Task: estimate the PBEsol+D3(BJ) result for a neutral Cs vacancy in CsBe2I5 in C2 (32-atom cell) (remark: doubtful: the moment doesn't fit the electron count, so bands are partly filled on this k-mesh).
Answer: net magnetic moment of the simulation cell (spin only) 0.857 Bohr magnetons and largest atomic spin magnetic moment 0.063 Bohr magnetons

Q: What does r²SCAN give for a Te_I center (4-fold site) in I3MnRb in P-1 (sublattice concentration 1/18)?
A: The net magnetic moment of the simulation cell (spin only) is 1 Bohr magnetons and the largest atomic spin magnetic moment is 4.487 Bohr magnetons.

Q: What does optPBE-vdW give for CIn2O7Ta2 in P1 (middle pair)?
A: The net magnetic moment of the simulation cell (spin only) is 2 Bohr magnetons and the largest atomic spin magnetic moment is 0.633 Bohr magnetons.

Q: What does HISS give for a Cd_Zn center in Mn2Te4Zn in I41/amd (sublattice concentration 1/4)?
A: The net magnetic moment of the simulation cell (spin only) is 32 Bohr magnetons and the largest atomic spin magnetic moment is 4.504 Bohr magnetons.

Task: estimate the BLYP result for a neutral N_i center in N3Sr3V in Cmcm (28 atoms per supercell).
Answer: net magnetic moment of the simulation cell (spin only) 0.999 Bohr magnetons

Task: estimate the r²SCAN result for a Fe_Te center (site 1 of 5) in Ga7Te10 in R32 (sublattice concentration 1/20).
Answer: net magnetic moment of the simulation cell (spin only) 1.999 Bohr magnetons and largest atomic spin magnetic moment 2.423 Bohr magnetons

Q: What does r²SCAN give for a neutral V_In center (next to 4 P) in In2NP in Pmm2 (24 atoms per supercell) (remark: doubtful)?
A: The net magnetic moment of the simulation cell (spin only) is 0.231 Bohr magnetons and the largest atomic spin magnetic moment is 0.035 Bohr magnetons.

Q: What does rVV10 give for Ti substituting for Sc in ScBiSe3 in R3m (25% Ti)?
A: The net magnetic moment of the simulation cell (spin only) is 1 Bohr magnetons and the largest atomic spin magnetic moment is 0.769 Bohr magnetons.

Q: What does AM05 give for an Ir_Si center in chalcopyrite zinc silicon arsenide in I-42d (sublattice concentration 1/8) (remark: doubtful: the moment doesn't fit the electron count, so bands are partly filled on this k-mesh)?
A: The net magnetic moment of the simulation cell (spin only) is 0.526 Bohr magnetons and the largest atomic spin magnetic moment is 0.182 Bohr magnetons.

Task: estimate the vdW-DF-C09 result for F substituting for O (site 2 of 2) in TaV2MoO6 in P1 (1 in 18) (remark: doubtful).
Answer: net magnetic moment of the simulation cell (spin only) 8.028 Bohr magnetons and largest atomic spin magnetic moment 2.084 Bohr magnetons

Task: estimate the HSE result for an As_P center (9-fold site) in Mn3P4Ru3Zn in P-6m2 (sublattice concentration 1/12).
Answer: net magnetic moment of the simulation cell (spin only) 31.07 Bohr magnetons and largest atomic spin magnetic moment 3.659 Bohr magnetons

Q: What does r2SCAN+rVV10 give for a Ta_Sn center in 2H-tin disulfide (sublattice concentration 1/9) (remark: doubtful)?
A: The net magnetic moment of the simulation cell (spin only) is 1 Bohr magnetons.

Q: What does HSE12s give for a neutral Mn_Fe center in FeMnO6Sr2 in P4/mmm (40 atoms per supercell)?
A: The net magnetic moment of the simulation cell (spin only) is 27 Bohr magnetons and the largest atomic spin magnetic moment is 3.869 Bohr magnetons.

Q: What does r2SCAN+D4 give for a Cu_Zn center in NaRbS2Zn in C2/c (sublattice concentration 1/6)?
A: The net magnetic moment of the simulation cell (spin only) is 1 Bohr magnetons and the largest atomic spin magnetic moment is 0.428 Bohr magnetons.

Task: estimate the r2SCAN+D3(BJ)-ATM result for a neutral V_As center (site 7 of 8) in AlAs8In7 in R3m (48 atoms per supercell) (remark: doubtful).
Answer: net magnetic moment of the simulation cell (spin only) 0.999 Bohr magnetons

Task: estimate the GGA-PBEsol result for a Cr_Ge center in chalcopyrite cadmium germanium arsenide (sublattice concentration 1/8).
Answer: net magnetic moment of the simulation cell (spin only) 2 Bohr magnetons and largest atomic spin magnetic moment 2.081 Bohr magnetons

Task: estimate the r²SCAN result for As substituting for Se (next to 1 Cu and 1 Nb) in KCu2NbSe4 in Pm (1 in 16).
Answer: net magnetic moment of the simulation cell (spin only) 1 Bohr magnetons and largest atomic spin magnetic moment 0.274 Bohr magnetons

Q: What does GGA-PBEsol give for a S_Cl center in a sheet of Cl2CoO8 (sublattice concentration 1/6)?
A: The net magnetic moment of the simulation cell (spin only) is 10 Bohr magnetons and the largest atomic spin magnetic moment is 2.625 Bohr magnetons.

Q: What does HSE give for a Cd_Al center in AlCsSe2 in Ama2 (sublattice concentration 1/8)?
A: The net magnetic moment of the simulation cell (spin only) is 1 Bohr magnetons.

Task: estimate the r2SCAN+rVV10 result for a Mn_Hg center in Cu2HgSnTe4 in I-42m (sublattice concentration 1/4) (remark: doubtful: the moment doesn't fit the electron count, so bands are partly filled on this k-mesh).
Answer: net magnetic moment of the simulation cell (spin only) 4.519 Bohr magnetons and largest atomic spin magnetic moment 4.440 Bohr magnetons

Q: What does r²SCAN give for an Au_Mg center in Mg2V2O7 (magnesium pyrovanadate) in C2/c (sublattice concentration 1/8)?
A: The net magnetic moment of the simulation cell (spin only) is 1 Bohr magnetons and the largest atomic spin magnetic moment is 0.472 Bohr magnetons.

Q: What does GGA-PBEsol give for a Nb_Si center in wurtzite-stannite CdCu2S4Si (sublattice concentration 1/4)?
A: The net magnetic moment of the simulation cell (spin only) is 1 Bohr magnetons and the largest atomic spin magnetic moment is 0.525 Bohr magnetons.

Q: What does LDA give for Cd substituting for In (site 1 of 2) in ZnIn2GeO6 in R3 (1 in 8)?
A: The net magnetic moment of the simulation cell (spin only) is 0.998 Bohr magnetons and the largest atomic spin magnetic moment is 0.099 Bohr magnetons.

Task: estimate the LDA result for Pt substituting for Ir in TiFeIrGa in F-43m (1 in 8) (remark: doubtful).
Answer: net magnetic moment of the simulation cell (spin only) 0.367 Bohr magnetons and largest atomic spin magnetic moment 0.088 Bohr magnetons